transition-state theory on rev-vdW-DF2//r²SCAN+rVV10 run on amorphous SiO2 with 4.1 OH per nm², carrying the product of O-H* + RuCp2 → O-Ru(C5H5)* + CpH, reaction Ru(C5H5)* + H2 → RuH(C5H5)* + H* (with that H on an atom that held the fragment), 1.45 nm² surface unit cell, gas-phase pressure of 10 Pa (remark: not checked against measurements; one patch of a glass that a learned potential made; the precursor's own reaction is doubtful; the product can fall back, so it assumes a further step that takes 1 s; the slab has a lower form) finished: base-10 logarithm of the per-site net rate in s⁻¹ at 150 °C, assuming no competing reactions = -17.5, base-10 logarithm of the per-site net rate in s⁻¹ at 250 °C, assuming no competing reactions = -16.2, base-10 logarithm of the per-site net rate in s⁻¹ at 350 °C, assuming no competing reactions = -15.3, base-10 logarithm of the per-site net rate in s⁻¹ at 450 °C, assuming no competing reactions = -14.7
transition-state theory on rev-vdW-DF2//r²SCAN+rVV10 run on bare ruthenium(0001), reaction Ta(NMe2)5 → C10H29N5Ta* + H* (by C-H scission; Ta(NMe2)5 = pentakis(dimethylamido)tantalum) at a full inhibitor layer of bis(dimethylamino)dimethylsilane (bound by SiMe2(NMe2)2 → SiC6H17N2* + ½ H2; 1.9 per nm²), 1.57 nm² surface unit cell, gas-phase pressure of 10 Pa (remark: not checked against measurements; a product has no bond to the surface, and might desorb; an unconfirmed saddle; assumes that the H is carried off; the inhibitors move aside, over an unknown barrier; with estimated vibrations) finished: base-10 logarithm of the per-site net rate in s⁻¹ at 150 °C, assuming no competing reactions = -19.3, base-10 logarithm of the per-site net rate in s⁻¹ at 250 °C, assuming no competing reactions = -16.8, base-10 logarithm of the per-site net rate in s⁻¹ at 350 °C, assuming no competing reactions = -15.1
transition-state theory on rev-vdW-DF2//r²SCAN+rVV10 run on a-HfO2 (6.7 OH/nm²), reaction O-[C3H9Si]* + Hf(NMe2)4 → O-Hf(NMe2)3* + [C3H9Si]NMe2 (Hf(NMe2)4 = tetrakis(dimethylamido)hafnium) at a full inhibitor layer of chlorotrimethylsilane (bound by SiMe3Cl + H* → SiC3H9* + HCl; 2.5 per nm²), 1.19 nm² surface unit cell, gas-phase pressure of 10 Pa (remark: not checked against measurements; an unconfirmed saddle; one patch of a glass that a learned potential made; other bonds change too; with estimated vibrations) finished: base-10 logarithm of the per-site net rate in s⁻¹ at 150 °C, assuming no competing reactions = -22.8, base-10 logarithm of the per-site net rate in s⁻¹ at 250 °C, assuming no competing reactions = -19.9, base-10 logarithm of the per-site net rate in s⁻¹ at 350 °C, assuming no competing reactions = -18.0
transition-state theory on HSE06-D3(BJ)//r²SCAN+rVV10 run on β-Si3N4(0001) surface with OH and NH densities of 6.0 and 6.0 nm⁻², respectively, reaction O-[C3H9Si]* + Hf(NMe2)4 → O-Hf(NMe2)3* + [C3H9Si]NMe2 (Hf(NMe2)4 = tetrakis(dimethylamido)hafnium) at a full inhibitor layer of (dimethylamino)trimethylsilane (bound by SiMe3(NMe2) + H* → SiC3H9* + C2H7N; 2.0 per nm²), less one molecule per cell,, 1.50 nm² surface unit cell, gas-phase pressure of 10 Pa (remark: not checked against measurements; an unconfirmed saddle; the separated products may be too high; the slab has a lower form; with estimated vibrations) finished: base-10 logarithm of the per-site net rate in s⁻¹ at 150 °C, assuming no competing reactions = -19.0, base-10 logarithm of the per-site net rate in s⁻¹ at 250 °C, assuming no competing reactions = -15.7, base-10 logarithm of the per-site net rate in s⁻¹ at 350 °C, assuming no competing reactions = -13.6
transition-state theory on r²SCAN+rVV10 run on a-Al2O3 (7.2 OH/nm²), reaction Ru(cymene)(chd) → Ru(cymene)* + chd (Ru(cymene)(chd) = (1,3-cyclohexadiene)(p-cymene)ruthenium), 1.11 nm² surface unit cell, gas-phase pressure of 10 Pa (remark: this method missed its lab check on sticking probabilities; a lower path may exist; crowded by its periodic images; includes a surface proton's move; one patch of a glass that a learned potential made; other bonds change too; the adsorbed product is no minimum; the products lie above the transition state; the saddle may be that of another motion; the slab has a lower form; with estimated vibrations) finished: base-10 logarithm of the per-site net rate in s⁻¹ at 150 °C, assuming no competing reactions = -31.0, base-10 logarithm of the per-site net rate in s⁻¹ at 250 °C, assuming no competing reactions = -25.0, base-10 logarithm of the per-site net rate in s⁻¹ at 350 °C, assuming no competing reactions = -21.0, base-10 logarithm of the per-site net rate in s⁻¹ at 450 °C, assuming no competing reactions = -18.1
transition-state theory on r²SCAN+rVV10 run on bare molybdenum(110), reaction Ru(EtCp)2 → Ru(EtCp)* + EtCp* (Ru(EtCp)2 = bis(ethylcyclopentadienyl)ruthenium) at a full inhibitor layer of aniline (bound by aniline → C6H6N* + ½ H2; 2.6 per nm²), 1.54 nm² surface unit cell, gas-phase pressure of 10 Pa (remark: not checked against measurements; from a constrained structure, not a true saddle; the final products' energy is unknown; with estimated vibrations) finished: base-10 logarithm of the per-site net rate in s⁻¹ at 150 °C, assuming no competing reactions = -72.7, base-10 logarithm of the per-site net rate in s⁻¹ at 250 °C, assuming no competing reactions = -59.1, base-10 logarithm of the per-site net rate in s⁻¹ at 350 °C, assuming no competing reactions = -49.8
transition-state theory on r²SCAN+rVV10 run on bare Cu(111), reaction OctPO3H2 → C8H18O3P* + H* (by C-H scission; OctPO3H2 = octylphosphonic acid), 1.48 nm² cell, gas at 10 Pa (remark: this method missed its lab check on sticking probabilities; assumes that the H is carried off; crowded by its periodic images; with estimated vibrations) finished: base-10 logarithm of the per-site net rate in s⁻¹ at 150 °C, assuming no competing reactions = -3.8, base-10 logarithm of the per-site net rate in s⁻¹ at 250 °C, assuming no competing reactions = -0.6, base-10 logarithm of the per-site net rate in s⁻¹ at 350 °C, assuming no competing reactions = 0.6, base-10 logarithm of the per-site net rate in s⁻¹ at 450 °C, assuming no competing reactions = 0.2
transition-state theory on rev-vdW-DF2//r²SCAN+rVV10 run on bare tungsten(110), reaction [C2H5O]* + Hf(NMe2)4 → NMe2* + [C2H5O]Hf(NMe2)3 (Hf(NMe2)4 = tetrakis(dimethylamido)hafnium) at a full inhibitor layer of ethanol (bound by EtOH → C2H5O* + ½ H2; 6.7 per nm²), 1.48 nm² surface unit cell, gas-phase pressure of 10 Pa (remark: not checked against measurements; an inhibitor lifts off the surface, over an unknown barrier; an unconfirmed saddle; the separated products may be too high; with estimated vibrations) finished: base-10 logarithm of the per-site net rate in s⁻¹ at 150 °C, assuming no competing reactions = -30.0, base-10 logarithm of the per-site net rate in s⁻¹ at 250 °C, assuming no competing reactions = -25.6, base-10 logarithm of the per-site net rate in s⁻¹ at 350 °C, assuming no competing reactions = -22.5
transition-state theory on rev-vdW-DF2//r²SCAN+rVV10 run on bare TiN(100) surface, reaction TiCl4 → TiCl3* + Cl* at a full inhibitor layer of acetylacetone (enol) (bound by Hacac → C5H7O2* + ½ H2; 3.4 per nm²), 1.78 nm² surface unit cell, gas-phase pressure of 10 Pa (remark: not checked against measurements; the adsorbed precursor is ionized, so this holds only at about one per cell; the product can fall back, so it assumes a further step that takes 1 s; with estimated vibrations) finished: base-10 logarithm of the per-site net rate in s⁻¹ at 150 °C, assuming no competing reactions = -15.5, base-10 logarithm of the per-site net rate in s⁻¹ at 250 °C, assuming no competing reactions = -15.1, base-10 logarithm of the per-site net rate in s⁻¹ at 350 °C, assuming no competing reactions = -14.8